barium scandium bismuth sulfide (BaSc2Bi2S) in P4/mmm, (100) surface plane, terminated by half a layer of ScBi2, with BaScS beneath by r²SCAN+rVV10 → E_surf 0.79 J m-2
Y2Mn2Si2C(001) surface in C2/m, Si-terminated, with Y beneath by DFT-r2SCAN → E_surf 1.31 J m-2
Tb3Si2S8I in C2/c, (110) surface, ending in I over Tb by DFT-r2SCAN → E_surf 0.38 J m-2
terbium silver arsenide (TbAgAs2) in Pnma, (100) surface plane, terminated by half a layer of As, with Tb beneath by DFT-r2SCAN → E_surf 1.00 J m-2
calcium hafnium oxide (Ca2Hf7O16) in R-3, (11-23) surface plane, terminated by 5 O, with 3 O beneath by DFT-r2SCAN → E_surf 1.03 J m-2
Ir-Mn-Ga compound Ir2MnGa in Fm-3m, (111) surface plane, terminated by half a layer of Ga, with Ir beneath by DFT-r2SCAN → E_surf 2.48 J m-2
B2 YCd(110) surface in Pm-3m, YCd-terminated, with YCd beneath by DFT-r2SCAN → E_surf 1.08 J m-2
calcium gallium nitride (Ca5Ga2N4) in Cmce, (010) surface plane, terminated by half a layer of N, with half a layer of Ca, half a layer of Ca, half a layer of N and Ca beneath by DFT-r2SCAN → E_surf 1.13 J m-2
Zn2Sn2As3P(100) surface in C2, terminated by half a layer of As, with ZnSn beneath by r²SCAN+rVV10 → E_surf 0.88 J m-2
Cu2HgSiS4(110) surface in Pmn21, HgS-terminated, with CuS beneath by DFT-r2SCAN → E_surf 0.26 J m-2
delta-Y2Si2O7(100) surface in Pnma, terminated by 2 O, with Si beneath by DFT-r2SCAN → E_surf 1.07 J m-2
Th5Bi3 in P63/mcm, (10-11) surface, ending in half a plane of Th over Bi, Th, ThBi, Th, Bi, 2 Th and Bi by r²SCAN+rVV10 → E_surf 1.15 J m-2